Calculated properties

[DFT (PBE)] ordered Al₀.₈₇₅Ga₀.₁₂₅P₀.₂₅As₀.₇₅ [No. 44] (remark: doubtful: it includes the strain energy of another functional's geometry): E_form = -0.49 eV/atom
[BLYP] alpha-PbO2-type SnO2 [Pbcn], In substituting for Sn, 1 in 8 (remark: doubtful: it includes the strain energy of another functional's geometry): substitutional energy = 1.91 eV
[DFT-LDA] KCu₄As₂ [No. 166], Sn_{As} center, substituted fraction x = 1/8 (remark: doubtful: it includes the strain energy of another functional's geometry): substitutional energy = 0.66 eV
[DFT (PBE)] cubic BaSnO₃ [No. 221]: a-axis lattice constant = 4.175 angstrom; vs experimental value: a = 4.108 Å (cubic perovskite)
[DFT (r2SCAN)] kyawthuite (BiSbO₄), Sb_{Bi}⁰ center, cell size N_atoms = 36: avg. 1NN radial relaxation around the defect (+ outward, − inward) = -0.023 angstrom, displacement d_max of the most displaced host atom = 0.101 angstrom
[DFT (PBEsol)] Ga₃PAs₂ [No. 8]: a-axis lattice constant = 20.52 angstrom, b lattice parameter = 3.950 angstrom, c lattice constant = 6.845 angstrom
[rev-vdW-DF2] ordered Hf₀.₈Zr₀.₂Se₂ [No. 12], sheet, 1-layer: ionization potential (IP) = 5.68 eV
[SevenNet-0 (machine-learned potential)] TaWS₃Te [No. 156], Sb_{Ta} center, substituted fraction x = 1/4 (remark: doubtful: it includes the strain energy of another functional's geometry): substitutional energy = 3.66 eV
[r²SCAN+D3(BJ)] Li2AgP [P63/mmc], Zn substituting for Ag, 1 in 6 (remark: doubtful: it includes the strain energy of another functional's geometry): substitutional energy = 0.18 eV
[DFT (r2SCAN)] rock salt InN (110), 11.5 Å thick: vacuum work function = 4.54 eV
[DFT (r2SCAN)] ordered Sc₀.₇₅In₀.₂₅N [No. 123]: a-axis lattice constant = 3.206 angstrom, c lattice constant = 9.118 angstrom
[DFT (r2SCAN)] ordered InP₀.₅Sb₀.₅ [No. 160], Cd_{In} center (next to 1 P and 3 Sb), 25% Cd doping: D(E) averaged from about 0.4 eV below to about 0.4 eV above EF = 0.215 states/eV per atom
[DFT (PBE)] TiTaC₂ [No. 166], Va_{Ti}⁰ center, 32-atom supercell, referenced to the pure elements (remark: doubtful: it includes the strain energy of another functional's geometry): defect formation energy = 7.20 eV
[r²SCAN+rVV10] MgCdSnGeO6 [R3] (remark: doubtful: it includes the strain energy of another functional's geometry): E_form = -2.07 eV/atom
[DFT (PBE)] ordered In₀.₅Ga₀.₅N [No. 115], Ga_{In}⁰ center, cell size N_atoms = 32: avg. 1NN radial relaxation around the defect (+ outward, − inward) = -0.156 angstrom, displacement d_max of the most displaced host atom = 0.156 angstrom
[HSE06@PBE] cubic BaF₂: calculated largest Eg near the Fermi energy = 8.844 eV, calculated ε(lowest unoccupied) − ε(highest occupied) = 8.844 eV; vs experimental value: band gap 10.59 eV